Q: What does HSE06 give for Fe substituting for In in wolframite-type InVO4 [P2/c] (1 in 4)?
A: The substitution energy is 0.0 eV.

Q: What does r2SCAN give for CsCuF3(101) surface [P4/mbm, no. 127] (10.0 Å thick layer)?
A: The conduction band minimum below the vacuum level is 5.1 eV.

Task: estimate the TM result for SrPdP(11-20) surface [P63/mmc, no. 194] (8.2 Å thick layer).
Answer: electronic density of states near the Fermi level (within about 0.2 eV) 0.655 states/eV per atom

Task: estimate the r2SCAN result for SnPt11Al4 [P4/mmm, no. 123] (dopant pair: middle).
Answer: electronic density of states near the Fermi level (within about 0.4 eV) 0.235 states/eV per atom and binding energy Eb of the defect pair (negative for attraction) 0.629 eV

Task: estimate the HISS result for SrZnGa [Imm2, no. 44].
Answer: calculated band-gap energy 0.0 eV

Q: What does PBEsol give for the neutral La_{i} defect in LaFeIn5 [P4/mmm, no. 123] (28 atoms/cell) (remark: not the ground state)?
A: The electronic density of states near the Fermi level (within about 0.4 eV) is 0.749 states/eV per atom, the near-EF spin polarization is -34.52 %, the M_tot per cell is 5.749 μB and the maximum local spin moment is 1.678 μB.

Task: estimate the TM result for Ga4AlP3As2(11-20) surface [R3m, no. 160] (7.8 Å thick layer) (remark: doubtful: it includes the strain energy of another functional's geometry).
Answer: surface energy per unit area 0.8 J m⁻²

Q: What does PET-OMat-S (machine-learned potential) give for Li2PbMnCl6 [R-3, no. 148]?
A: The incompressibility is 27 GPa.